Computed values

According to HSE06 ΔSCF on r2SCAN+rVV10 geometries, a surface O atom (bonded to H and 2 Al, and to Hf of the adsorbate; donating 2 H bonds to O; level with the adsorbate-free surface's top heavy atom; one of 3 alike) beside intact adsorbed Hf(OMe)4 on hydroxyl-terminated α-Al$_{2}$O$_{3}$(0001) at a bridging OH coverage of 15.3 nm⁻² (adsorbate coverage of 0.73 per nm²) (remark: its lab check passed, but had no case like this) has an O 1s binding energy (referenced to the vacuum level of the adsorbate-free surface, calibrated to one measured line) of 535.73 eV and a XPS chemical shift of O 1s from the substrate component of 1.57 eV.

At the r2SCAN+rVV10 level, the perovskite modification of PbTiO$_{3}$ ((001) film at 0% biaxial strain, space group Amm2) (remark: not checked against measurements) shows a mean bond distance around Pb of 2.698 Å, a minimum bond length around Pb of 2.436 Å, an ECN of Pb of 9.6, a greatest distance of any Pb atom from its ideal site of 0.36 Å, a mean bond distance around Ti of 1.933 Å and a minimum bond length around Ti of 1.841 Å.

According to DD-r2SCAN, Si substituting for In in zincblende InP (F$\bar{4}$3m) (global-minimum configuration found for each charge state) has a ΔV$_{rel}$ (q = +1, E$_{F}$ = E$_{V}$) of -15.5 Å³, a trace of the relaxation volume tensor for q = +1, E$_{F}$ at the CBM of -1.4 Å³, a sensitivity of the defect formation energy to biaxial tensile strain in the (001) plane, charge state +1, electron chemical potential at the VBM of 62 meV/% and a formation energy change per unit tensile strain under [110] uniaxial stress, q = +1, E$_{F}$ at the valence band maximum of 31 meV/%.

At the HISS level, V_O defect in the interface region of a-HfO$_{2}$ on a-InGaZn$_{4}$O$_{7}$ (5.5 Å from interface 2 in a-HfO$_{2}$, coordinated by 4 Hf, E$_{F}$ at the a-InGaZn$_{4}$O$_{7}$ VBM, chemical potential referenced to O$_{2}$ molecules) (remark: one site in one model; a nearby site is lower; a lower state of another sort isn't counted; not converged with the cell's size; a lower structure may be missing; not checked against measurements) shows a defect formation energy in charge state +2 of -2.56 eV.